Computed values

Selenium incorporated on the oxygen sublattice in corundum (Al2O3) (q = +4, Se relaxed into a vacancy–Se_i-like complex, phonon–electron scattering omitted, n_def = 1 × 10^20 cm^-3, directional avg.) was studied in PBEsol (partly with r2SCAN force constants) + T-matrix and Boltzmann transport (remark: the same calculation in r2SCAN missed its lab check on dopants that give free carriers; the defect's scattering is probably a little low), where its lattice thermal conductivity κL at 300 K including only the force-constant perturbation of the defect equals 23.8 W/m-K.